## monoclinic ZrO2 [P21/c], F on O's site, charge 0, spin 1/2, on the O site with 3 Zr at a mean 2.09 Å, about C1 symmetry, nucleus: Zr with 7 O at 2.07 to 2.29 Å, 3.32 Å from the atom with the most spin
PBEsol on HSE06 geometries results
remark: hardly checked against measurements for such a metal; much of the isotropic part may be the PAW potential's error; the isotropic part is numerically unsure by about 3 MHz; the orbital term is left out, and may be large; the isotropic part lacks core polarization
isotropic ⁹¹Zr hyperfine coupling a: 10.9 MHz